First-principles data

gaseous AlMe2(NEtMe) (name: (ethylmethylamido)dimethylaluminium) was studied in ωB97M-V//ωB97X-D3(BJ), where its VIE equals 8.07 eV.
Within ωB97M-V//ωB97X-D3(BJ), gaseous GeMe(NH2)2 (name: diamido(methyl)germanium) (remark: not checked against measurements) is found to have a VIE of 7.05 eV, an IP_ad of 5.85 eV, an E(neutral) − E(anion) with both at the neutral equilibrium geometry of 0.59 eV, an adiabatic electron affinity Eea of 1.40 eV and a vertical photodetachment energy of the anion of 2.25 eV.
Within B2GP-PLYP-D3(BJ)//ωB97X-D3(BJ), gaseous GaCl2(OH2) (name: aquadichlorogallium) (remark: not checked against measurements) is found to have a VIE of 8.53 eV, an IP_ad of 6.93 eV, an E(neutral) − E(anion) with both at the neutral equilibrium geometry of 1.74 eV, an AEA to a weakly bound anionic complex of fragments of 2.94 eV and a vertical photodetachment energy of the anion (loosely associated fragments) of 4.11 eV.
Within CCSD(T)//ωB97X-D3(BJ), gaseous Se(OH)(OMe) (name: hydroxo(methoxo)selenium) (remark: not checked against measurements) is found to have a VIE of 8.94 eV, an IP_ad of 8.51 eV, an adiabatic electron affinity Eea of 0.67 eV and a vertical photodetachment energy of the anion of 2.59 eV.
Within B2GP-PLYP-D3(BJ)//ωB97X-D3(BJ), gaseous MoF2Cl2 (name: dichlorodifluoromolybdenum) (remark: not checked against measurements) is found to have a VIE of 9.17 eV, an IP_ad of 8.94 eV, an E(neutral) − E(anion) with both at the neutral equilibrium geometry of 1.43 eV, an adiabatic electron affinity Eea of 2.53 eV and a vertical photodetachment energy of the anion of 3.61 eV.
gaseous Mo(O)H (name: hydridooxomolybdenum) was studied in ωB97M-V//ωB97X-D3(BJ) (remark: not checked against measurements), where its VIE equals 8.03 eV, its IP_ad equals 7.86 eV and its E(neutral) − E(anion) with both at the neutral equilibrium geometry equals 1.09 eV.
gaseous Mo(NH3) (name: amminemolybdenum) was studied in CCSD(T)//ωB97X-D3(BJ) (remark: not checked against measurements; a ground state's spin is unsure), where its VIE equals 5.61 eV, its IP_ad equals 5.40 eV and its E(neutral) − E(anion) with both at the neutral equilibrium geometry equals 0.42 eV.
gaseous COBr (name: bromooxocarbon) was studied in CCSD(T)//ωB97X-D3(BJ) (remark: not checked against measurements), where its VIE equals 9.96 eV, its E(neutral) − E(anion) with both at the neutral equilibrium geometry equals 2.12 eV, its AEA to a weakly bound anionic complex of fragments equals 3.55 eV and its vertical photodetachment energy of the anion (loosely associated fragments) equals 3.37 eV.
gaseous Zn(iBu) (name: isobutylzinc) was studied in CCSD(T)//ωB97X-D3(BJ) (remark: not checked against measurements), where its VIE equals 6.90 eV, its IP_ad equals 6.73 eV, its E(neutral) − E(anion) with both at the neutral equilibrium geometry equals 0.74 eV, its adiabatic electron affinity Eea equals 0.82 eV and its vertical photodetachment energy of the anion equals 0.93 eV.
gaseous NbOBr3 (name: tribromooxoniobium) was studied in r2SCAN-D4//ωB97X-D3(BJ) (remark: not checked against measurements), where its VIE equals 10.50 eV, its IP_ad equals 10.56 eV, its E(neutral) − E(anion) with both at the neutral equilibrium geometry equals 1.66 eV, its adiabatic electron affinity Eea equals 2.19 eV and its vertical photodetachment energy of the anion equals 2.49 eV.
Within CCSD(T)//ωB97X-D3(BJ), gaseous RhF(NH2) (name: amidofluororhodium) (remark: not checked against measurements; a ground state's spin is unsure) is found to have a VIE of 9.30 eV, an IP_ad of 9.09 eV, an E(neutral) − E(anion) with both at the neutral equilibrium geometry of 2.04 eV and an adiabatic electron affinity Eea of 2.14 eV.
gaseous TeF5 (name: tellurium pentafluoride) was studied in PBE0-D3(BJ)//ωB97X-D3(BJ) (remark: not checked against measurements), where its VIE equals 11.97 eV, its IP_ad equals 10.78 eV, its E(neutral) − E(anion) with both at the neutral equilibrium geometry equals 4.12 eV and its vertical photodetachment energy of the anion equals 5.78 eV.
gaseous ReO2F (name: fluorodioxorhenium) was studied in CCSD(T)//ωB97X-D3(BJ) (remark: not checked against measurements), where its VIE equals 10.29 eV, its IP_ad equals 10.18 eV, its E(neutral) − E(anion) with both at the neutral equilibrium geometry equals 1.72 eV, its adiabatic electron affinity Eea equals 2.12 eV and its vertical photodetachment energy of the anion equals 2.43 eV.
Within CCSD(T)//ωB97X-D3(BJ), gaseous BH2 (name: boron dihydride) (remark: not checked against measurements) is found to have a VIE of 9.00 eV and an E(neutral) − E(anion) with both at the neutral equilibrium geometry of 0.23 eV.
gaseous PbI2 (name: lead diiodide) was studied in ωB97M-V//ωB97X-D3(BJ) (remark: not checked against measurements), where its VIE equals 8.90 eV, its AIE (cation rearranges) equals 8.62 eV and its adiabatic electron affinity Eea equals 2.02 eV.
gaseous Si(OMe)2 (name: dimethoxosilicon) was studied in CCSD(T)//ωB97X-D3(BJ) (remark: not checked against measurements), where its VIE equals 9.25 eV and its IP_ad equals 8.60 eV.
gaseous AgBr (name: silver monobromide) was studied in ωB97M-V//ωB97X-D3(BJ) (remark: includes a large, rough spin-orbit shift; may be wrong, to judge by measurements), where its VIE equals 9.28 eV.
gaseous Ga(tBu)3 (name: tris(tert-butyl)gallium) was studied in PBE0-D3(BJ)//ωB97X-D3(BJ), where its VIE equals 7.75 eV.
gaseous Ga(iPr)2 (name: diisopropylgallium) was studied in ωB97M-V//ωB97X-D3(BJ) (remark: not checked against measurements), where its VIE equals 6.60 eV, its IP_ad equals 5.65 eV, its E(neutral) − E(anion) with both at the neutral equilibrium geometry equals 0.72 eV, its adiabatic electron affinity Eea equals 1.13 eV and its vertical photodetachment energy of the anion equals 1.37 eV.
gaseous TaCl4(NH2) (name: amidotetrachlorotantalum) was studied in ωB97M-V//ωB97X-D3(BJ) (remark: not checked against measurements), where its VIE equals 10.70 eV, its IP_ad equals 9.53 eV, its E(neutral) − E(anion) with both at the neutral equilibrium geometry equals 2.04 eV, its adiabatic electron affinity Eea equals 2.32 eV and its vertical photodetachment energy of the anion equals 2.60 eV.
Within CCSD(T)//ωB97X-D3(BJ), gaseous SnH2(PMe3) (name: dihydrido(trimethylphosphine)tin) (remark: not checked against measurements) is found to have a VIE of 7.43 eV, an IP_ad of 6.85 eV, an AEA to a weakly bound anionic complex of fragments of 0.31 eV and a vertical photodetachment energy of the anion (loosely associated fragments) of 1.41 eV.
Within B2GP-PLYP-D3(BJ)//ωB97X-D3(BJ), gaseous TeH(OSiMe3) (name: hydrido(trimethylsiloxo)tellurium) (remark: not checked against measurements) is found to have a VIE of 8.28 eV, an IP_ad of 7.93 eV, an adiabatic electron affinity Eea of 1.03 eV and a vertical photodetachment energy of the anion of 2.26 eV.
Within CCSD(T)//ωB97X-D3(BJ), gaseous CoBr (name: cobalt monobromide) (remark: not checked against measurements; not a one-electron transition, so may not be a spectrum's first strong band) is found to have a VIE of 8.56 eV.
Within r2SCAN-D4//ωB97X-D3(BJ), gaseous ZnMe(OCH2CF3) (name: methyl(2,2,2-trifluoroethoxo)zinc) (remark: not checked against measurements) is found to have a VIE of 9.75 eV, an IP_ad of 9.48 eV, an adiabatic electron affinity Eea of 0.26 eV and a vertical photodetachment energy of the anion of 1.33 eV.